Computed values

At the r2SCAN meta-GGA level, monoclinic In$_2$AlGa$_3$N$_6$ in Pm, No. 6 shows a hole effective mass m$_h$* harmonically averaged over directions of 0.886 m₀ and an E$_{mix}$ (ref. InGa$_2$N$_3$ and InAl$_2$N$_3$, both Pmn21) of -3.290 meV/atom.
According to TASK, monoclinic Ba$_4$Bi$_2$S in C2/m, No. 12 has a hole effective mass m$_h$* harmonically averaged over directions of 0.482 m₀.
At the r2SCAN+D3(BJ)-ATM+SOC level, a sheet of Mo3S2Se3Te in Cm (2 layers) (remark: doubtful) shows a hole effective mass m$_h$* harmonically averaged over directions of 1.918 m₀.
At the HLE17 level, rhombohedral InSnBr$_3$ in R-3, No. 148 shows a hole effective mass m$_h$* harmonically averaged over directions of 0.762 m₀.
According to DFT-LDA, tetragonal Ti$_4$Ru$_2$NiPtBi$_4$ in I-4, No. 82 has a hole effective mass m$_h$* harmonically averaged over directions of 0.655 m₀.
At the GGA-PBEsol level, trigonal LaAuAsH in P3m1, No. 156 (remark: doubtful: the gap is so narrow that the bands may be inverted) shows a hole effective mass m$_h$* harmonically averaged over directions of 0.135 m₀.
At the r2SCAN+D3(BJ) level, monoclinic W$_3$Se$_5$Te in Cm, No. 8 shows a hole effective mass m$_h$* harmonically averaged over directions of 0.887 m₀.
At the r2SCAN+D3(BJ) level, La2SnI2 in P-3m1 shows a hole effective mass m$_h$* harmonically averaged over directions of 0.755 m₀.
At the MS0 level, In2Ga7BN10 in P1 shows a hole effective mass m$_h$* harmonically averaged over directions of 0.364 m₀.
According to GGA-PBEsol, hexagonal ScGaO$_3$ in P6$_3$cm, No. 185 has a hole effective mass m$_h$* harmonically averaged over directions of 2.142 m₀.
At the DFT-LDA level, orthorhombic ZnCd$_7$SeTe$_7$ in Pmm2, No. 25 shows a hole effective mass m$_h$* harmonically averaged over directions of 0.108 m₀.
According to DFT-LDA, rhombohedral Ag$_2$TeI$_6$ in R-3, No. 148 has a hole effective mass m$_h$* harmonically averaged over directions of 0.776 m₀.
At the r2SCAN meta-GGA level, Zn2SnGeW2O12 in P-3 (remark: doubtful) shows a hole effective mass m$_h$* harmonically averaged over directions of 3.796 m₀.
At the r2SCAN+D3(BJ)+SOC level, orthorhombic Ga$_2$BAs$_2$Sb in Imm2, No. 44 shows a hole effective mass m$_h$* harmonically averaged over directions of 0.132 m₀.
According to SCAN, rhombohedral SnGe$_3$Se$_3$Te in R3m, No. 160 has a hole effective mass m$_h$* harmonically averaged over directions of 0.350 m₀.
According to GGA-PBEsol, cubic Hf$_3$TiNi$_4$Si$_4$ in P-43m, No. 215 has a hole effective mass m$_h$* harmonically averaged over directions of 0.820 m₀, a Hill-averaged shear modulus G$_H$ of 95.50 GPa, an E$_{Hill}$ of 240.8 GPa, a highest zone-center phonon frequency of the computed cell of 360.5 1/cm, an E$_{mix}$ (ref. TiNiSi and HfNiSi, both F-43m) of 9.555 meV/atom and a polycrystalline Poisson's ratio ν (Hill average) of 0.261.
According to r2SCAN meta-GGA, monoclinic Li$_3$Ba$_2$TaN$_4$ in C2/c, No. 15 has a hole effective mass m$_h$* harmonically averaged over directions of 1.782 m₀.
At the GGA-PBEsol level, orthorhombic Cs$_3$K$_2$RbS$_6$ in Imm2, No. 44 (remark: doubtful) shows a hole effective mass m$_h$* harmonically averaged over directions of 2.971 m₀.
According to GGA-PBEsol, orthorhombic Ag$_2$SnTiS$_4$ in Pmn2$_1$, No. 31 (remark: doubtful) has a hole effective mass m$_h$* harmonically averaged over directions of 0.963 m₀.
According to GGA-PBEsol, an isolated sheet of rhombohedral Nb$_2$Mo$_2$O$_{11}$ in R-3m, No. 166 (2-layer slab) (remark: doubtful) has a hole effective mass m$_h$* harmonically averaged over directions of 1.481 m₀.
According to DFT-LDA, tetragonal TlHF$_2$ in I4/mcm, No. 140 has a hole effective mass m$_h$* harmonically averaged over directions of 1.172 m₀.
According to rMS-RPBEl, rhombohedral ScIn$_3$GaN$_5$ in R3m, No. 160 has a hole effective mass m$_h$* harmonically averaged over directions of 0.526 m₀.
According to GGA-PBEsol, rhombohedral PbZrO$_3$ in R-3, No. 148 (remark: doubtful: it relaxed to a cell whose proportions differ from the given one's by over 8%) has a hole effective mass m$_h$* harmonically averaged over directions of 1.112 m₀.
At the r2SCAN meta-GGA level, triclinic Ag$_2$CdGeTe$_3$S in P1, No. 1 shows a hole effective mass m$_h$* harmonically averaged over directions of 0.189 m₀ and an E$_{mix}$ (ref. Ag$_2$CdGeTe$_4$ and Ag$_2$CdGeS$_4$, both I-4) of 17.03 meV/atom.
At the GGA-PBEsol level, tetragonal BeCd$_4$Se$_4$S in I-4, No. 82 shows a hole effective mass m$_h$* harmonically averaged over directions of 0.243 m₀, a Hill-averaged shear modulus G$_H$ of 20.59 GPa, an E$_{Hill}$ of 55.27 GPa, an elastic constant C$_{11}$ of 79.99 GPa, an elastic constant C$_{12}$ of 43.85 GPa and an elastic constant C$_{13}$ of 50.46 GPa.
According to HSE06+D3(BJ), orthorhombic Sn$_4$TeS$_7$ in Fmm2, No. 42 has a hole effective mass m$_h$* harmonically averaged over directions of 0.866 m₀ and an E$_{mix}$ (ref. SnS$_2$ and SnTe$_2$, both P42/nmc) of 12.52 meV/atom.
According to LAK, triclinic SnSi$_3$S$_4$Te$_4$ in P1, No. 1 has a hole effective mass m$_h$* harmonically averaged over directions of 1.455 m₀ and a median energy of optical excitations of 5.465 eV.
At the DFT-LDA level, an isolated sheet of orthorhombic BiSbTe$_3$ in Pmn2$_1$, No. 31 (2-layer slab) (remark: doubtful) shows a hole effective mass m$_h$* harmonically averaged over directions of 0.491 m₀.
At the LMBJ level, In2Ga3P4As in Imm2 shows a hole effective mass m$_h$* harmonically averaged over directions of 0.271 m₀.
At the r2SCAN meta-GGA level, orthorhombic Ti$_2$N$_2$S in Cmc2$_1$, No. 36 (remark: doubtful) shows a hole effective mass m$_h$* harmonically averaged over directions of 1.465 m₀.
According to DFT-LDA, trigonal YTlGeBr$_6$ in P312, No. 149 has a hole effective mass m$_h$* harmonically averaged over directions of 2.471 m₀.
At the rVV10 level, monoclinic NaAlP$_2$Se$_6$ in C2, No. 5 shows a hole effective mass m$_h$* harmonically averaged over directions of 1.059 m₀, a Hill-averaged shear modulus G$_H$ of 13.86 GPa, an E$_{Hill}$ of 35.38 GPa and a polycrystalline Poisson's ratio ν (Hill average) of 0.276.